Calculated properties

Within r²SCAN+rVV10, Si0.5Ge0.5(100)-(2×1), with one H on each dimer atom, after replacing 0.8 H per nm² by I (1.23 nm² cell) (remark: from a provisional projection; one random arrangement of the alloy) is found to have a mean ICOHP of the intact back bonds to Ge, Si before the modification (surface Ge bonded to 1 I of the added atoms) of -5.11 eV and a mean ICOHP of the intact back bonds to Ge, Si after the modification (surface Ge bonded to 1 I of the added atoms) of -5.06 eV.